Relaxed structures from a DFT study of an ordered monolayer of the alkyne C10H18 (R-C≡CH → RCC* + ½ H2, R = octyl) on bare Al(111)

They can include metastable forms, forms that only their symmetry keeps from distorting, and reference structures, such as a clean host or a free molecule. Many lattices were held, and may come from another functional. Learned potentials proposed many of the starting structures, and made any amorphous part.

A slab (12 Al, 10 C and 17 H atoms), relaxed in rev-vdW-DF2 with the first 6 atoms held:
39
Lattice="-4.2304 -2.4424 0 0 -4.8848 0 0 0 36" pbc="T T F"
Al -2.82 -3.257 1
Al 0 -3.257 1
Al -1.41 -0.814 1
Al -1.41 -4.071 3.303
Al -2.82 -1.628 3.303
Al 0 -1.628 3.303
Al -0.029 -4.87 5.638
Al -2.825 -4.911 5.659
Al -1.376 -2.421 5.947
Al -3.057 -3.318 7.912
Al -1.655 -5.722 8.276
Al -0.209 -3.347 8.383
C -0.888 -2.253 9.923
C -1.36 -1.535 10.826
H -2.761 -5.057 11.599
C -1.896 -5.66 11.943
H -0.594 -3.932 11.938
C -0.863 -4.748 12.629
H -2.304 -1.489 12.686
H -4.17 -2.886 12.812
H -2.348 -3.661 13.769
C -1.392 -4.19 13.949
H -0.204 -2.38 13.999
H -1.637 -5.029 14.628
C -0.42 -3.247 14.652
H -3.681 -6.206 14.797
H -1.909 -2.252 15.866
C -0.935 -2.759 16.006
H -4.007 -3.374 16.1
H -1.145 -3.634 16.65
C -4.208 -4.261 16.733
H -3.23 -4.763 16.863
H -1.472 -0.855 17.957
C -0.501 -1.366 18.096
H -3.544 -6.87 18.249
H -0.716 -2.256 18.714
C -3.77 -2.887 18.841
H -2.813 -3.396 19.044
H -4.188 -2.561 19.806

A slab (12 Al, 10 C and 17 H atoms), relaxed in rev-vdW-DF2 with the first 6 atoms held:
39
Lattice="-4.2304 -2.4424 0 0 -4.8848 0 0 0 36" pbc="T T F"
Al -2.82 -3.257 1
Al 0 -3.257 1
Al -1.41 -0.814 1
Al -1.41 -4.071 3.303
Al -2.82 -1.628 3.303
Al 0 -1.628 3.303
Al -4.211 -7.284 5.656
Al -2.836 -4.845 5.684
Al -1.414 -2.462 5.887
Al -1.328 -5.564 7.922
Al -4.137 -5.58 8.219
Al -2.772 -3.125 8.37
C -1.509 -3.16 9.931
C -0.587 -3.242 10.767
H -2.797 -5.454 11.286
C -3.739 -5.827 11.736
H -3.574 -6.908 11.92
H -4.024 -4.016 12.894
C -3.993 -5.106 13.073
H -1.909 -2.859 13.136
H -3.123 -5.293 13.728
C -1.041 -3.106 13.776
H -1.041 -4.211 13.872
H -1.171 -1.372 15.065
H -3.375 -2.571 15.218
C -1.216 -2.475 15.157
H -0.359 -2.756 15.799
H -2.569 -3.973 15.927
C -2.517 -2.869 15.851
H -2.627 -6.042 17.175
C -2.675 -2.262 17.245
H -0.601 -4.802 17.318
C -3.971 -2.667 17.942
H -1.815 -2.561 17.875
H -4.019 -3.77 17.997
C -4.111 -6.963 19.344
H -4.083 -5.86 19.318
H -0.829 -4.821 19.818
H -3.287 -2.414 19.997

A slab (12 Al, 10 C and 17 H atoms), relaxed in rev-vdW-DF2 with the first 6 atoms held:
39
Lattice="-4.2304 -2.4424 0 0 -4.8848 0 0 0 36" pbc="T T F"
Al -2.82 -3.257 1
Al 0 -3.257 1
Al -1.41 -0.814 1
Al -1.41 -4.071 3.303
Al -2.82 -1.628 3.303
Al 0 -1.628 3.303
Al -1.469 -2.455 5.666
Al -0.047 -0.031 5.691
Al -2.825 -4.879 5.858
Al -0.135 -3.241 7.933
Al -2.963 -3.226 8.196
Al -1.535 -5.722 8.32
C -2.087 -4.593 9.882
C -2.377 -3.835 10.826
H -2.727 -1.919 11.621
C -2.696 -2.976 11.955
H -0.626 -0.682 11.979
C -4.015 -3.341 12.66
H -1.863 -3.037 12.684
H -4.03 -4.431 12.844
H -4.137 -6.389 13.802
C -4.184 -2.596 13.982
H -2.115 -5.116 14.072
H -3.326 -2.826 14.644
C -1.251 -5.378 14.711
H -1.308 -1.59 14.858
H -1.326 -3.587 15.924
C -1.38 -4.684 16.066
H -3.54 -4.761 16.205
H -0.505 -4.946 16.693
C -2.66 -5.034 16.82
H -2.716 -6.133 16.951
H -2.722 -3.259 18.048
C -2.76 -4.356 18.186
H -0.699 -2.032 18.384
H -1.869 -4.615 18.786
C -4.023 -4.732 18.956
H -4.056 -5.816 19.154
H -4.078 -4.214 19.926

A slab (28 Al, 20 C and 34 H atoms), relaxed in rev-vdW-DF2 with the first 14 atoms held:
82
Lattice="-9.8709 -2.4424 0 0 -4.8848 0 0 0 36" pbc="T T F"
Al -7.051 -5.699 1
Al -4.23 -5.699 1
Al -8.461 -3.257 1
Al -5.641 -3.257 1
Al -2.82 -3.257 1
Al 0 -3.257 1
Al -1.41 -0.814 1
Al -8.461 -6.513 3.303
Al -7.051 -4.071 3.303
Al -4.23 -4.071 3.303
Al -1.41 -4.071 3.303
Al -5.641 -1.628 3.303
Al -2.82 -1.628 3.303
Al 0 -1.628 3.303
Al -8.478 -4.902 5.636
Al -0.014 -4.861 5.608
Al -7.057 -2.454 5.628
Al -4.224 -2.495 5.615
Al -1.38 -2.467 5.605
Al -5.63 -4.903 5.695
Al -2.848 -4.915 5.69
Al -1.388 -0.828 7.937
Al -4.26 -5.809 8.027
Al -7.118 -5.716 7.974
Al -8.507 -3.255 7.962
Al -5.719 -3.253 8.015
Al -2.75 -3.252 7.991
Al -0.009 -3.3 8.556
C -4.142 -4.407 9.461
C -9.803 -5.177 10.422
C -4.025 -3.79 10.543
H -5.289 -1.385 11.343
C -9.652 -4.567 11.482
H -3.025 -2.352 11.674
C -3.911 -3.017 11.758
H -6.064 -2.823 12.028
C -5.166 -2.182 12.098
H -0.864 -4.545 12.3
H -3.692 -3.706 12.598
H -8.554 -3.197 12.63
C -9.472 -3.815 12.713
H -1.721 -1.028 13.042
C -0.781 -0.447 13.071
H -6.291 -4.724 13.196
C -5.048 -1.588 13.5
H -4.104 -5.896 13.573
H -9.291 -4.513 13.553
H -7.167 -6.132 13.8
C -6.215 -5.573 13.902
H -1.78 -2.926 14.159
H -4.952 -2.41 14.236
H -9.508 -6.616 14.498
C -0.602 -4.717 14.459
H -2.701 -4.303 14.775
C -1.731 -3.774 14.868
H -7.266 -3.262 15.111
H -0.517 -0.643 15.209
C -6.07 -5.055 15.334
H -5.103 -4.52 15.428
H -8.167 -4.663 15.698
C -7.199 -4.133 15.791
H -6 -5.917 16.026
H -2.763 -1.438 16.021
C -1.595 -3.243 16.295
H -0.626 -2.715 16.402
H -3.7 -2.83 16.569
C -2.732 -2.308 16.707
H -8.242 -6.722 17.028
H -1.55 -4.096 16.999
C -7.03 -3.643 17.23
H -6.06 -3.118 17.32
H -9.132 -3.241 17.654
C -8.16 -2.72 17.684
H -3.844 -4.905 17.889
H -6.965 -4.515 17.907
C -2.629 -1.815 18.151
H -1.667 -1.284 18.285
H -4.751 -1.428 18.482
C -3.785 -5.784 18.552
H -8.006 -2.361 18.714
H -2.591 -2.688 18.829
H -3.678 -5.421 19.585

A slab (28 Al, 20 C and 34 H atoms), relaxed in rev-vdW-DF2 with the first 14 atoms held:
82
Lattice="-9.8709 -2.4424 0 0 -4.8848 0 0 0 36" pbc="T T F"
Al -7.051 -5.699 1
Al -4.23 -5.699 1
Al -8.461 -3.257 1
Al -5.641 -3.257 1
Al -2.82 -3.257 1
Al 0 -3.257 1
Al -1.41 -0.814 1
Al -8.461 -6.513 3.303
Al -7.051 -4.071 3.303
Al -4.23 -4.071 3.303
Al -1.41 -4.071 3.303
Al -5.641 -1.628 3.303
Al -2.82 -1.628 3.303
Al 0 -1.628 3.303
Al -2.814 -4.853 5.613
Al -8.464 -4.833 5.611
Al -5.633 -4.828 5.641
Al -7.055 -2.414 5.617
Al -1.428 -2.396 5.627
Al -4.244 -2.446 5.702
Al -0.022 -0.013 5.699
Al -9.853 -5.68 7.838
Al -4.165 -5.685 7.883
Al -7.031 -5.666 7.987
Al -8.413 -3.229 8.105
Al -2.77 -3.236 8.133
Al -5.661 -3.213 8.195
Al -1.374 -0.778 8.301
C -4.536 -3.378 9.824
C -0.027 -0.872 9.803
C -8.915 -3.404 10.571
C -3.683 -3.495 10.722
H -6.829 -6.534 11.243
H -7.023 -4.127 11.15
H -1.809 -4.151 11.408
H -1.795 -1.645 11.471
C -7.858 -3.529 11.566
C -2.69 -3.588 11.778
C -7.305 -2.19 12.084
C -2.235 -2.217 12.305
H -8.145 -6.447 12.435
H -8.256 -4.111 12.421
H -3.104 -4.189 12.612
H -3.118 -1.652 12.652
H -5.458 -3.015 12.829
H -5.245 -5.411 13.038
H -0.35 -2.946 13.057
C -6.3 -2.408 13.213
H -0.273 -0.434 13.229
C -1.219 -2.37 13.434
C -5.761 -6.001 13.822
H -6.775 -3.01 14.011
C -0.733 -1.05 14.024
H -6.609 -5.374 14.163
H -1.657 -2.986 14.243
H -1.6 -0.47 14.393
H -3.967 -1.988 14.665
H -8.745 -4.285 14.796
H -3.752 -4.368 14.896
H -8.626 -6.659 15.04
C -4.819 -1.366 15
C -9.61 -3.699 15.166
C -4.285 -4.978 15.652
C -9.108 -2.409 15.808
H -5.346 -1.969 15.762
H -0.209 -1.888 15.945
H -5.133 -4.353 15.993
H -0.099 -4.271 16.187
H -2.51 -0.996 16.491
H -7.261 -3.233 16.566
C -3.353 -5.253 16.833
H -2.27 -3.362 16.752
H -7.146 -5.596 16.894
C -8.125 -2.659 16.952
C -2.814 -3.982 17.485
C -7.634 -6.264 17.622
H -3.894 -0.97 17.585
H -8.607 -3.31 17.705
H -3.632 -3.366 17.89
H -8.473 -5.708 18.07
H -2.122 -4.21 18.312
H -6.907 -6.477 18.423

A slab (28 Al, 20 C and 34 H atoms), relaxed in rev-vdW-DF2 with the first 14 atoms held:
82
Lattice="-9.8709 -2.4424 0 0 -4.8848 0 0 0 36" pbc="T T F"
Al -7.051 -5.699 1
Al -4.23 -5.699 1
Al -8.461 -3.257 1
Al -5.641 -3.257 1
Al -2.82 -3.257 1
Al 0 -3.257 1
Al -1.41 -0.814 1
Al -8.461 -6.513 3.303
Al -7.051 -4.071 3.303
Al -4.23 -4.071 3.303
Al -1.41 -4.071 3.303
Al -5.641 -1.628 3.303
Al -2.82 -1.628 3.303
Al 0 -1.628 3.303
Al -5.636 -4.852 5.612
Al -0.006 -4.855 5.618
Al -8.454 -4.826 5.643
Al -4.25 -2.397 5.624
Al -1.414 -2.39 5.611
Al -2.842 -4.899 5.701
Al -7.065 -2.444 5.703
Al -2.806 -3.231 7.836
Al -6.988 -5.68 7.881
Al -9.854 -5.661 7.99
Al -5.592 -3.23 8.127
Al -1.366 -0.782 8.107
Al -8.484 -3.207 8.201
Al -4.198 -5.656 8.307
C -7.367 -3.369 9.836
C -2.853 -0.858 9.81
C -1.87 -0.948 10.578
C -6.521 -3.487 10.738
H -9.844 -4.106 11.152
H -9.662 -6.512 11.255
H -4.654 -4.157 11.426
H -4.615 -1.65 11.488
C -0.81 -1.071 11.571
C -5.53 -3.585 11.796
C -0.262 -4.617 12.093
C -5.062 -2.218 12.322
H -1.105 -3.996 12.45
H -1.204 -1.659 12.424
H -5.948 -4.18 12.632
H -5.94 -1.645 12.666
H -8.283 -2.998 12.829
H -8.07 -5.397 13.054
H -3.18 -2.955 13.075
H -3.103 -5.325 13.249
C -9.125 -2.396 13.218
C -4.048 -2.377 13.451
C -8.588 -5.991 13.834
H -9.597 -3.003 14.014
C -3.559 -1.059 14.045
H -9.435 -5.366 14.179
H -4.489 -2.994 14.259
H -4.425 -5.366 14.42
H -6.794 -1.986 14.671
H -1.697 -1.856 14.803
H -6.572 -4.371 14.933
C -7.646 -6.252 15.01
H -1.575 -4.23 15.051
C -2.559 -1.27 15.181
C -7.114 -4.987 15.679
H -8.174 -6.863 15.766
C -2.047 -4.868 15.823
H -7.963 -4.363 16.019
H -3.024 -1.902 15.961
H -2.902 -4.288 16.217
H -5.352 -5.908 16.522
H -0.192 -0.818 16.545
H -5.098 -3.393 16.817
C -6.194 -5.278 16.864
C -1.047 -5.129 16.95
H -0.06 -3.185 16.891
C -5.654 -4.019 17.536
H -6.744 -5.887 17.605
C -0.539 -3.857 17.622
H -1.518 -0.899 17.705
H -6.473 -3.403 17.94
H -1.367 -3.298 18.088
H -9.671 -6.523 18.408
H -4.973 -4.261 18.367

A slab (16 Al, 10 C and 17 H atoms), relaxed in rev-vdW-DF2 with the first 8 atoms held:
43
Lattice="2.8203 4.8848 0 -2.8203 4.8848 0 0 0 36" pbc="T T F"
Al 0 1.628 1
Al -1.41 4.071 1
Al 1.41 4.071 1
Al 0 6.513 1
Al 0 3.257 3.303
Al -1.41 5.699 3.303
Al 1.41 5.699 3.303
Al 0 8.141 3.303
Al -0.006 9.75 5.639
Al 1.371 2.412 5.683
Al -0.037 4.865 5.672
Al -1.397 2.421 5.764
Al 1.475 4.134 7.959
Al -0.065 6.506 8.009
Al -1.414 4.089 8.187
Al -0.013 1.609 8.317
C -0.393 2.808 9.876
C -0.546 3.665 10.765
H 0.133 0.481 11.355
H -0.184 5.639 11.356
C -0.652 4.716 11.762
C -2.09 5.028 12.222
H -0.041 4.43 12.642
H 0.257 8.985 12.594
H 1.198 2.134 12.913
H 1.532 6.834 13.021
C -2.094 6.099 13.312
C -0.667 1.548 13.845
H 1.656 5.5 14.179
H -1.453 5.766 14.152
H -0.124 3.47 14.685
H 0.174 8.2 14.749
C -0.638 2.542 15.008
C 0.801 7.78 15.559
H -0.015 2.127 15.824
H 0.288 6.855 15.888
H -1.445 4.803 16.399
H 1.658 4.697 16.471
C -1.971 3.885 16.725
C 2.284 4.247 17.26
H -1.356 3.457 17.538
H 1.755 3.352 17.627
H 2.343 4.966 18.092

A slab (16 Al, 10 C and 17 H atoms), relaxed in rev-vdW-DF2 with the first 8 atoms held:
43
Lattice="-5.6405 0 0 0 -4.8848 0 0 0 36" pbc="T T F"
Al -2.82 -3.257 1
Al 0 -3.257 1
Al -4.23 -0.814 1
Al -1.41 -0.814 1
Al -4.23 -4.071 3.303
Al -1.41 -4.071 3.303
Al -2.82 -1.628 3.303
Al 0 -1.628 3.303
Al -1.409 -2.469 5.636
Al -4.235 -2.491 5.72
Al -5.609 0 5.716
Al -2.841 -0.009 5.711
Al -1.384 -0.832 7.934
Al -2.786 -3.258 8.107
Al -4.191 -0.897 8.061
Al -0.009 -3.226 8.166
C -4.249 -4.015 9.438
C -4.131 -0.287 10.052
H -2.228 -1.998 10.877
H -4.725 -1.872 11.309
C -4.079 -0.975 11.356
C -2.654 -1.435 11.73
H -2.006 -0.55 11.875
H -4.478 -0.312 12.152
H -0.785 -3.32 12.546
H -3.299 -3.199 12.786
C -2.656 -2.318 12.976
C -1.263 -2.789 13.395
H -0.622 -1.911 13.604
H -3.127 -1.775 13.819
H -5.029 -4.672 14.274
H -1.912 -4.595 14.395
C -1.295 -3.703 14.621
C -5.554 -4.15 15.099
H -4.938 -3.26 15.331
H -1.814 -3.182 15.45
H -3.664 -1.138 16.012
H -0.565 -1.077 16.082
C -5.602 -0.181 16.323
C -4.215 -0.606 16.806
H -3.61 -4.614 17.093
H -0.498 -4.55 17.14
H -4.274 -1.275 17.679

A slab (16 Al, 10 C and 17 H atoms), relaxed in rev-vdW-DF2 with the first 8 atoms held:
43
Lattice="2.8203 4.8848 0 -2.8203 4.8848 0 0 0 36" pbc="T T F"
Al 0 1.628 1
Al -1.41 4.071 1
Al 1.41 4.071 1
Al 0 6.513 1
Al 0 3.257 3.303
Al -1.41 5.699 3.303
Al 1.41 5.699 3.303
Al 0 8.141 3.303
Al -2.798 4.881 5.637
Al -1.37 2.414 5.657
Al 0.052 4.862 5.676
Al -1.4 7.34 5.769
Al -1.49 4.111 7.951
Al 0.055 6.487 8.001
Al -0.004 1.638 8.205
Al 1.408 4.107 8.301
C 0.752 3.049 9.876
C 0.387 2.181 10.694
H 0.941 5.432 11.221
H -2.216 5.091 11.338
C 0.153 1.155 11.698
C 1.511 5.779 12.102
H 1.044 6.724 12.435
H 0.731 1.435 12.602
H 1.946 3.805 12.853
H -0.542 3.981 12.88
C 1.459 4.733 13.215
C 0.053 4.401 13.713
H -0.459 5.336 14.017
H 2.071 5.083 14.07
H 0.582 2.497 14.599
H 0.876 7.538 14.599
C 0.059 3.428 14.894
C -1.334 3.079 15.42
H 0.661 3.859 15.717
H -1.852 4.007 15.731
H 2.034 6.059 16.285
H -0.504 6.189 16.303
C 1.508 6.983 16.594
C 0.11 6.634 17.103
H -0.71 2.528 17.416
H -0.417 7.536 17.458
H 0.146 5.917 17.938
